When Li2GaMnSe4 (P2/m, No. 10) (spins alternating (100) planes) is calculated with N12 (remark: doubtful: it includes the strain energy of another functional's geometry), the total energy relative to the ferromagnetically initialized calculation is 98.37 meV per Mn atom. When Cr2Co5Ni (I4/mmm, No. 139) is calculated with DFT-PBEsol (remark: doubtful), the cell volume per atom is 10.4 Å³ per atom. We ran RPA@r2SCAN on SrAu2 (P6/mmm, No. 191) and found that its heat of formation is -0.69 eV per atom. Measurements on Co0.3333TiS2 (alloy) find a band gap of 0 eV (a metal, no gap). When Ti3CoS6 (R3, No. 146) (R3 order with 55% unlike pairs) is calculated with v2-sregTM, the computed energy gap is 0.00 eV.